Calculated properties

When interstitial H (charge -1; 8.7 Å into the Si0.75Ge0.25 from the interface; nearest its centre are H at 0.0 Å, Si at 1.7 Å and Si at 2.4 Å) in a stack of SiO2 on Si0.75Ge0.25(001) strained to Si is calculated with PBEsol on HSE06 geometries (remark: atoms' shifts narrowly missed their lab check; one small model of the interface; the alloy is an ordered stand-in), the defect-induced Ge 2p BE shift in the initial-state approximation (one atom, 4.4 Å from the defect center) is -0.26 eV and the defect-induced Ge 2p BE shift in the initial-state approximation (one atom, 4.5 Å from the defect center) is -0.21 eV.